{"compound": "CsSnTlCl6 (cesium tin thallium chloride)", "space_group": "P312", "method": "r2SCAN meta-GGA", "formation energy [eV per atom]": -1.29}
{"compound": "MgZnGa4O8 (magnesium zinc gallium oxide)", "space_group": "R3m", "method": "r2SCAN meta-GGA", "remark": "doubtful", "hole mass (harmonic mean over directions) [m_e]": 2.155}
{"compound": "Ta-Nb-W-Ru compound Ta2NbWRu2", "space_group": "Cmmm", "system": "uniaxial ε_[001] = +3%, ε_⊥ = 0", "method": "r2SCAN meta-GGA", "remark": "without LO-TO splitting", "highest zone-center phonon frequency [cm⁻¹]": 226}
{"compound": "MgHfRhGa", "space_group": "F-43m", "method": "HSE06 hybrid DFT", "volume [Å³ per atom]": 16.8}
{"compound": "La-Sc-Ni-Sn compound LaScNi2Sn2", "space_group": "P-3m1", "method": "r2SCAN meta-GGA", "density of states within about 0.2 eV of the Fermi level [states/eV per atom]": 0.428}
{"compound": "Lu3YO (lutetium yttrium oxide)", "space_group": "Pm-3m", "system": "pressure: 0.5 GPa", "method": "r2SCAN meta-GGA", "remark": "without LO-TO splitting", "highest zone-center phonon frequency [cm⁻¹]": 248}
{"compound": "rock-salt tantalum carbide", "system": "uniaxial strain ∥ [111]: -1.5%", "method": "HSE06 hybrid DFT", "lowest optical phonon at the zone centre (negative if imaginary) [cm⁻¹]": 574.1}
{"compound": "Ba4SeS3I4", "space_group": "C2", "method": "PET-OMat-S (machine-learned potential)", "volume [Å³ per atom]": 39.3}
{"compound": "InAuTeSe", "space_group": "P1", "method": "r2SCAN+D4", "mean electron effective mass [electron masses]": 0.40}
{"compound": "Cu2TeCl6", "space_group": "R-3", "method": "DFT-LDA", "elastic constant C33 [GPa]": 30.45, "elastic constant C44 [GPa]": 6.20, "Poisson's ratio (Hill average)": 0.330}
{"compound": "GaAlInAs2Sb", "space_group": "Cm", "method": "DFT (PBEsol)", "shear modulus (Hill average) [GPa]": 29.58, "Young's modulus (Hill average) [GPa]": 75.60, "highest zone-centre vibration of the computed cell [cm⁻¹]": 341.7, "energy of mixing from InGa2As2Sb and InAl2As2Sb in the Cm structure [meV/atom]": 7.911, "Poisson's ratio (Hill average)": 0.278, "Vickers hardness (empirical estimate) [GPa]": 4.467}
{"compound": "Ni7Ge (nickel germanide)", "space_group": "Fm-3m", "method": "PBEsol+SOC", "theoretical band gap [eV]": 0.00}
{"compound": "ordered Ga0.5Al0.5P", "space_group": "C2/m", "system": "pressure: 0.5 GPa", "method": "r2SCAN-L", "volume [Å³ per atom]": 20.5}
{"compound": "Pt-Ni-Al compound Pt2NiAl3", "space_group": "R3m", "system": "(11-20) in-plane biaxial strain of +1%, no out-of-plane cell relaxation", "method": "BLYP", "density of states within about 0.2 eV of the Fermi level [states/eV per atom]": 0.468}
{"compound": "Ta-Cu compound TaCu2", "space_group": "I4/mmm", "method": "DFT (PBEsol)", "elastic Debye temperature [K]": 294.7}
{"compound": "NaBC", "space_group": "P63/mmc", "method": "HSE06 hybrid DFT", "formation energy [eV per atom]": -0.06}
{"compound": "MgZr2C (magnesium zirconium carbide)", "space_group": "R-3m", "method": "HSE06 hybrid DFT", "volume [Å³ per atom]": 18.7}
{"compound": "Ti-Ag-Al compound Ti2AgAl8", "space_group": "P4/mmm", "method": "HSE06 hybrid DFT", "density of states within about 0.4 eV of the Fermi level [states/eV per atom]": 0.308}
{"compound": "Ga5In2P3As4", "space_group": "R3m", "method": "PET-OMAD-S (machine-learned potential)", "bulk modulus [GPa]": 65}
{"compound": "Mn2FeGa", "space_group": "P4/mmm", "method": "HSE06 hybrid DFT", "remark": "doubtful: it relaxed to a cell whose proportions differ from the given one's by over 8%; without LO-TO splitting", "highest zone-center phonon frequency [cm⁻¹]": 237}
{"compound": "Hg2Zn3SSe4", "space_group": "R3m", "method": "Stillinger-Weber (force field)", "lowest optical phonon at the zone centre (negative if imaginary) [cm⁻¹]": 33.26}
{"compound": "HfNbC (hafnium niobium carbide)", "space_group": "R3m", "method": "SOGGA", "volume [Å³ per atom]": 14.7}
{"compound": "MgPbSn2Te4 (magnesium lead tin telluride)", "space_group": "P2/m", "system": "(001) in-plane biaxial strain of +4.5%, no out-of-plane cell relaxation", "method": "DFT (PBEsol)", "energy relative to the unstrained cell [meV/atom]": 35.14, "mean in-plane stress, positive in tension [GPa]": 3.758}
{"compound": "Co-Pt compound CoPt8", "space_group": "I4/mmm", "method": "HSE06 hybrid DFT", "net magnetic moment [μB per atom]": 0.57}
{"compound": "Ba-La-Ga compound BaLaGa4", "space_group": "P6/mmm", "method": "DFT (PBEsol)", "remark": "without LO-TO splitting", "highest zone-center phonon frequency [cm⁻¹]": 227}
{"compound": "Ir4Ni", "space_group": "Immm", "method": "r2SCAN meta-GGA", "volume [Å³ per atom]": 13.5}
{"compound": "IrTeCl", "space_group": "P3m1", "method": "r2SCAN+D3(BJ)", "formation energy [eV per atom]": -0.45}
{"compound": "VW3CN", "space_group": "Imm2", "system": "+1.5% (010) biaxial strain", "method": "optB86b-vdW", "density of states within about 0.2 eV of the Fermi level [states/eV per atom]": 0.421}
{"compound": "Cs2RbInF4", "space_group": "P2/m", "method": "HSE06 hybrid DFT", "remark": "without LO-TO splitting", "highest zone-center phonon frequency [cm⁻¹]": 222}
{"compound": "wurtzite zinc sulfide", "system": "sheared by +4.5% between the [0001] and [11-20] axes", "method": "HSE06 hybrid DFT", "theoretical band gap [eV]": 3.23, "experiment": "unstrained ZnS (2H, P63mc): band gap = 3.91 eV (2 K, gap at Gamma)"}
{"compound": "Zr3AgAu5Al3", "space_group": "Imm2", "method": "r2SCAN meta-GGA", "density [g/cm³]": 11.07, "mean distance to the nearest neighbour [Å]": 2.762, "lattice constant a [Å]": 4.657, "lattice constant b [Å]": 14.14, "lattice constant c [Å]": 6.590, "mean distance from the Ag site to its 14 nearest neighbours [Å]": 3.031}
{"compound": "Ag3NbS4", "space_group": "I-43m", "method": "MGGAC", "hole mass (harmonic mean over directions) [m_e]": 1.101}